DFT results

* bare RuAl(110), surface Ru atom (bonded to H, 6 Al and 4 Ru; level with the adsorbate-free surface's top heavy atom) beside reacted Si(OEt)4 (split into C6H15O3Si (on Al and Ru) and C2H5O (on Al and Ru)), coverage 1.00 per nm²: PBEsol ΔSCF on r²SCAN+rVV10 geometries (remark: its lab check passed, but had no case like this; its calibration, in a metal, may not carry over; other products may be lower) Fermi-referenced Ru 3d5/2 XPS binding energy calibrated to a single measured peak 278.48 eV